| Formula | Symmetry | System | Functional | Remark | Result | observed |
|---|---|---|---|---|---|---|
| trigonal Al<sub>2</sub>NP | P3m1, #156 | -1.2% (10-10) biaxial strain | LDA | - | mean atomic volume 14.5 A^3/atom | - |
| SnMgO<sub>2</sub> | - | 2D sheet, strained +1% along both in-plane axes | r²SCAN | - | ionization energy 5.41 eV | - |
| LiLaPbP2 | Pmmm | -0.75% biaxial strain in the (001) plane | PBE | - | longest Pb bond length in the first coordination shell 2.967 Å; perpendicular strain ε<sub>⊥</sub> along the (001) normal 0.401 % | - |
| In<sub>2</sub>SeS | - | 2D sheet | r2SCAN+D3(BJ) | doubtful | ionization energy 6.51 eV | - |
| monoclinic La<sub>4</sub>N<sub>3</sub>F<sub>3</sub> | P2/m, #10 | - | LDA | - | direction-averaged hole mass m<sub>h</sub> (harmonic mean) 1.583 m₀ | - |
| Sr2OI2 | Cmmm | - | SevenNet-0 (machine-learned potential) | - | wavenumber of the lowest-lying optical phonon at the Brillouin zone centre (negative if imaginary) 21.40 1/cm | - |
| monoclinic Ti<sub>3</sub>Nb<sub>2</sub>Ru<sub>5</sub> | P2/m, #10 | +1.6% strain along the [100] axis, no transverse cell relaxation | r²SCAN | - | mean nearest-neighbor separation 2.677 Å; distance from titanium to the closest atom in its first coordination shell 2.652 Å; longest Ti bond length in the first coordination shell 2.719 Å | - |
| Pd5PtGe3 | Amm2 | - | PET-OMAD-S (machine-learned potential) | - | mean atomic volume 14.8 A^3/atom | - |
| trigonal titanium(IV) oxide | P3<sub>2</sub>21, #154 | -1.2% (11-20) biaxial strain | HSE06 | - | calculated E<sub>g</sub> (direct) 5.214 eV | unstrained TiO2 (anatase, I41/amd): smallest direct gap = 3.5 eV |
| BiCa₄Sn | P4mm, No. 99 | cell parameters taken from Ca₄AlBi | r²SCAN | - | calculated band gap 0.00 eV | - |
| monoclinic YAl<sub>3</sub>O<sub>6</sub> | C2/m, #12 | - | MACE-MPA-0 (machine-learned potential) | - | mean atomic volume 11.7 A^3/atom | - |
| monoclinic NiTi | P2<sub>1</sub>/m, #11 | - | PET-MAD-S 1.6 (machine-learned potential) | - | wavenumber of the lowest-lying optical phonon at the Brillouin zone centre (negative if imaginary) 149.4 1/cm | - |
| YHF | F-43m | at 8 GPa | MACE-MPA-0 (machine-learned potential) | - | mean atomic volume 12.4 A^3/atom | - |
| cubic In<sub>2</sub>PAs | P2<sub>1</sub>3, #198 | - | PET-OMAD-S (machine-learned potential) | - | mean atomic volume 24.4 A^3/atom | - |
| stannous sulfide | - | 2D sheet | HSE06@PBE | - | calculated band gap 1.86 eV | - |
| Ge2SiC3 | P3m1 | - | rev-vdW-DF2 | - | mean atomic volume 12.3 A^3/atom | - |